[ωB97M-V/C-PCM//B3LYP-D4 with no outer waters] aqueous equilibrium [CeF(H2O)7]³⁺ + F⁻ ⇌ [CeF2(H2O)7]²⁺ (remark: the same calculation in ωB97M-V/SMD missed its lab check): log stability constant (log₁₀ K) at 25 °C = 33.1
[LAK on r²SCAN geometries] amorphous indium-gallium oxide (1:2 In:Ga), H atom (neighbours Ga at 1.57 Å (which has 3 O); nearest O at 2.39 and 2.50 Å) at interstitial H (charge -1; as H on metal; nearest metals Ga at 1.6 Å, Ga at 2.2 Å, Ga at 2.6 Å, In at 2.8 Å and Ga at 3.1 Å) (remark: such values missed their lab check, which had only other elements; a learned potential made the glass; usually not the lowest form at this charge): ²H quadrupole coupling constant C_Q = 0.078 MHz, quadrupolar asymmetry parameter ηQ = 0.20
[r²SCAN] NbP (space group I41md), free-standing 1.75 nm thick (112) film, 16 atomic layers, unlike faces with the top one Nb-terminated (remark: magnetic here, unlike the bulk, perhaps spuriously; functionals differ widely on its moments): maximum atomic magnetic moment = 0.66 μB, minimum local magnetic moment (negative if antiparallel to the largest) = -0.03 μB, net magnetic moment per 32-atom cell (sum of atomic moments) = 1.16 μB
[PBEsol (partly with r²SCAN force constants) + T-matrix] β-Si3N4, point defect Zn_{i}, charge-neutral (remark: not checked against measurements; this method makes the pure crystal's conductivity far too high; rough, as an atom is too loosely held to be harmonic): lowest frequency of resonant phonon scattering, identified from phase shifts, sharp or broad = 0.89 THz
[RPBE on r²SCAN geometries] Ni2Al3 (space group P-3m1), La migration by the vacancy mechanism, on Ni's site, paired with a vacancy of Ni (remark: not checked against measurements; the host rearranges differently round the pair and the lone vacancy; in the lowest pair an atom of Al has filled the Ni vacancy and left its own site empty): solute–vacancy binding energy (positive = attractive) = 1.05 eV
[r²SCAN ΔSCF on r²SCAN+rVV10 geometries] adsorbate-free Ir (111) facet, C atom (in C14H17Ru; bonded to H, 2 C and Ru; one of 4 alike) of reacted Ru(EtCp)2 (split into C14H17Ru (on Ir) and H (on Ir)), surface concentration Γ = 0.98 nm⁻² (remark: not checked against measurements; other products may be lower): initial-state part of the C 1s shift (relative to C bonded to H, 2 C and Ru in gaseous Ru(EtCp)2, a mean over 8 such atoms, after adding the adsorbate-free surface's work function) = 2.28 eV
[HSE06] interstitial N near the interface of SiO2 on Si(001) (model 2), 1.3 Å into the Si from interface 1, bonded to 3 Si at charge +1, bonded to 3 Si at charge -1 (remark: one site in one model; shallow levels aren't counted; includes a wider rearrangement of the stack; the defect moves or rebonds away from this site): q(EF = E_VBM), Si = 1 e, defect charge state with the Fermi level at the Si conduction band edge = -1 e
[HSE06] monoclinic HfO2 (space group P21/c), Sn on Hf's site next to interstitial Li, charge 0, spin 1/2, about C1 symmetry, nucleus: Sn with 6 O at 2.05 to 2.45 Å and 1 Li at 2.40 Å, part of the defect and with the most spin (remark: this charge is never the stable one; the isotropic part lacks core polarization): smallest-magnitude ¹¹⁹Sn A-tensor principal component = -24220 MHz, principal ¹¹⁹Sn hyperfine coupling constant of intermediate magnitude = -24221 MHz, largest-magnitude principal value of the ¹¹⁹Sn hyperfine tensor = -24550 MHz
[ωB97M-V/SMD//B3LYP-D4 with no outer waters] aqueous conversion of [GeCl(OH)(H2O)2] (seesaw, singlet) to [GeCl(OH)] (bent, singlet), water in the balanced reaction taken as liquid (remark: not checked against measurements): standard-state Gibbs free energy change (25 °C) = 1.2 kJ/mol
[harmonic transition-state theory on RPBE//rev-vdW-DF2] the reaction Ru(dmpd)2* → Ru(CH3C(CH2)CC(CH2)CH3)(dmpd)* + H* on Ru(10-11), dmpd: 2,4-dimethylpentadienyl (remark: the barrier may be far too high, as the path may not begin at the reactant's lowest pose; the reactant is unbound in this method, so this means little): log10 of the forward rate coefficient in s⁻¹ at 200 °C = 4.4, log10 of the forward rate coefficient in s⁻¹ at 300 °C = 5.8, log10 of the forward rate coefficient in s⁻¹ at 400 °C = 6.8
[HSE06] diamond-cubic Ge, point defect Co_{Ge}, at the measured lattice, charge -2, spin 3/2, about Td symmetry, nucleus: Ge with 4 Ge at 2.44 to 2.45 Å, 6.18 Å from the atom with the most spin, mean of 12 alike (remark: the isotropic part lacks core polarization): isotropic hyperfine coupling A_iso of the ⁷³Ge nucleus = -2.85 MHz, anisotropic ⁷³Ge hyperfine coupling constant b (A∥ = a + 2b) = -0.17 MHz
[r²SCAN] Mo3Si (space group Pm-3n, no. 223), vacancy-assisted Ru migration, substituting for Mo, as a complex with a vacant Mo site (remark: not checked against measurements; an upper bound; activation energies built on it missed their lab check): migration energy along [010] = 3.04 eV, upper bound on the migration barrier for three-dimensional diffusion = 3.07 eV, highest saddle-point energy for solute jumps, relative to the most stable solute–vacancy pair = 2.42 eV
[HSE06] bixbyite Y2O3, point defect Cl_{O}, net magnetization 1 μB (q = 0), 2 μB (q = -1): charge-state transition level (0/−1) referenced to the VBM = 5.16 eV, charge-state transition level (0/−1) under the CBM = 0.50 eV
[r²SCAN] TaN (space group P-62m, no. 189), migration of the B interstitial, stable configuration: substitutional B on the N sublattice plus the ejected N atom (remark: not checked against measurements): diffusion barrier along [001] without ZPE correction = 3.22 eV, ZPE-corrected diffusion barrier along [001] = 3.19 eV
[RPBE//rev-vdW-DF2] dissociation of adsorbed SiH3N(CH3)2 into adsorbed SiH2N(CH3)2 and H on Co/Si-terminated CoSi(100) with 20.5 preadsorbed Co atoms per nm², A = 1.17 nm² (remark: a reactant or product has no intact minimum): transition-state energy relative to the gas-phase reactant = -0.90 eV, ETS(covered) − ETS(clean), both relative to the gas phase = -0.18 eV
[PBEsol on HSE06 geometries] baddeleyite (ZrO2), point defect Pd_{Zr}, charge +2, spin 1, about C1 symmetry, nucleus: Pd with 6 O at 1.94 to 2.10 Å, part of the defect, 1.99 Å from the atom with the most spin (remark: a lower, rearranged state exists): spin density integrated over the atom's Voronoi cell = 0.173 electrons